Task: estimate the r²SCAN on HSE06 geometries result for a missing silicon atom adjacent to sulfur on the oxygen site in alpha-quartz SiO2 (charge -1, spin 1/2, about C1 symmetry, nucleus: Si with 4 O at 1.62 to 1.83 Å and 1 S at 2.26 Å, 2.26 Å from the atom with the most spin) (remark: this charge is never the stable one; the isotropic part lacks core polarization).
Answer: isotropic ²⁹Si hyperfine coupling a 21.7 MHz and axial ²⁹Si hyperfine coupling b (A∥ = a + 2b) -1.21 MHz

Task: estimate the RPBE on r²SCAN geometries result for cadmium on the aluminum site in AlV2C (space group P63/mmc) (remark: not checked against measurements).
Answer: solution energy (against bulk Cd and bulk Al) 1.25 eV

Task: estimate the HSE06 on r²SCAN geometries result for Mg on Al's site at the perfect basal screw dislocation in AlN (space group P63mc) (Burgers vector 1/3⟨11-20⟩, line along ⟨11-20⟩, core structure: shuffle set, in the middle of a six-membered ring, one defect per 12.4 Å of line) (remark: the same calculation in r2SCAN missed its lab check in Si).
Answer: binding energy to the dislocation (positive if they attract, Fermi level 0.27 eV above the valence band) 1.80 eV and binding energy to the dislocation (positive if they attract, Fermi level 5.28 eV above the valence band) 0.91 eV

Task: estimate the r²SCAN+rVV10 result for the band of the O-H stretch of hydrogen-bonded OH bonded to two Al (the higher in wavenumber of 2 such; one mode per cell) at the reacting site after the step O-H* + (O)2MoF4* → (O)3MoF3* + HF (earlier: MoF6 binds at O-H and loses F as HF, then the grafted group loses F as HF to another O-H) on (0001)-oriented α-Al2O3 with a hydroxylated surface (15.3 bridging OH sites/nm²) (supercell cross-section 1.4 nm²) (remark: such values missed their lab check in r2SCAN+rVV10; the product may have lower forms).
Answer: harmonic wavenumber 3604 cm-1 and harmonic wavenumber with D in place of H 2624 cm-1

Task: estimate the r²SCAN+rVV10//rev-vdW-DF2 result for the reaction Rh(MeCp)(chd)* → Rh(cyclo[C(CH2)CHCHCHCH])(chd)* + H* on Rh(111) precovered with 7.6 CO per nm² (1.57 nm² cell, chd: 1,3-cyclohexadiene) (remark: the same calculation in rev-vdW-DF2 missed its lab check on clean surfaces' barriers; the slab's lower magnetic state isn't used).
Answer: activation barrier from the adsorbed reactant 0.29 eV and energy of the transition state less that on the clean surface, both relative to the gas -0.90 eV

Q: What does r²SCAN+rVV10 give for a single W adatom on Cu(111) with Si in a quarter of its top layer (remark: functionals disagree on its spin; the added element's arrangement is assumed)?
A: The distance to the nearest Si atom (at its lowest site) is 2.28 Å, the height above the clean surface's outermost atom (at its lowest site) is 1.56 Å, the Bader charge (at its lowest site) is -0.18 e and the magnitude of its Hirshfeld spin moment (at its lowest site) is 1.93 μB.

Task: estimate the r²SCAN with a full core hole result for an O atom (neighbours Ga at 1.86 Å (which has 4 O), Ga at 1.90 Å (5 O), In at 2.07 Å (5 O); 3.8 Å from the defect) at an O vacancy (charge 0; the missing O was bonded to 1 In and 2 Ga; nearest metals Ga at 1.7 Å, In at 1.8 Å, Ga at 2.4 Å, Ga at 3.4 Å and Ga at 3.4 Å) in a-InGaO (In:Ga = 1:2) (broadened by 1 eV, energy scale aligned to the experimental peak of ZnO) (remark: such values missed their lab check; a learned potential made the glass; it may ionize in a larger cell).
Answer: onset of the O K-edge absorption (where the cross-section reaches 0.25 Mb) 532.68 eV, centroid of the O K-edge absorption (over 528 to 548 eV) 538.88 eV and peak energy of the O K-edge absorption (the only peak) 536.4 eV

Task: estimate the DFT-PBEsol result for an unsupported 2.2-nm-thick nanosheet with (111) faces, made of Ni (space group Fm-3m) (11-layer slab at 300 K, current in the [1-21] direction) (remark: not checked against measurements).
Answer: ballistic conductance per width 44.0 G₀/nm, ballistic conductance per cross-sectional area 1.55 ×10¹⁵ S/m², ratio to the bulk's ballistic conductance per area 0.818, ratio to the bulk's conductivity (at the same constant relaxation time) 0.802 and share of the ballistic conductance in the majority spin channel 31 %